DFT results

AlAu2SnY (space group #129) by DFT (LDA) (remark: doubtful: it includes the strain energy of another functional's geometry) => formation energy per atom -0.67 eV atom⁻¹
Ge2O6PbSr (space group #225) by DFT (LDA) => formation energy per atom -2.26 eV atom⁻¹
Mn7Ga2O6 (space group C2/m) by DFT (r2SCAN) => formation energy per atom -1.43 eV atom⁻¹
Al4AuNi7 (space group #6) by hybrid DFT (HSE06) => formation energy per atom -0.49 eV atom⁻¹
Pt3Se8Ta (space group #12) by rMS-RPBEl (remark: doubtful: it includes the strain energy of another functional's geometry) => formation energy per atom -0.34 eV atom⁻¹
La2Pt4InPb3 (space group P-4m2) by AM05 (remark: doubtful: it includes the strain energy of another functional's geometry) => formation energy per atom -0.54 eV atom⁻¹
CoNiRu (space group #156) by SevenNet-0 (machine-learned potential) => formation energy per atom 0.14 eV atom⁻¹
WRu3NiSi5 (space group P4mm) by vdW-DF-cx (remark: doubtful: it includes the strain energy of another functional's geometry) => formation energy per atom -0.42 eV atom⁻¹
Ba3LaZn4 (space group #123) by DFT-PBEsol => formation energy per atom -0.16 eV atom⁻¹
Mg2AlNbO6 (space group Fm-3m) by DFT (LDA) => formation energy per atom -2.76 eV atom⁻¹
Mo3Ta (space group #71) by DFT (r2SCAN) => formation energy per atom -0.13 eV atom⁻¹
ordered Ta0.5Nb0.5Te4 (space group #89) by TPSS (remark: doubtful: it includes the strain energy of another functional's geometry) => formation energy per atom -0.30 eV atom⁻¹
SrLi2Au2Al2 (space group R-3m) by hybrid DFT (HSE06) => formation energy per atom -0.45 eV atom⁻¹
MgO7Si2Zr (space group #5) by MACE-MPA-0 (machine-learned potential) => formation energy per atom -3.11 eV atom⁻¹
Cd2SnHg3Te6 (space group Cm) by DFT-PBEsol => formation energy per atom -0.18 eV atom⁻¹
Cr7Mo4NbTa2V2 (space group #121) by DFT-PBEsol => formation energy per atom 0.04 eV atom⁻¹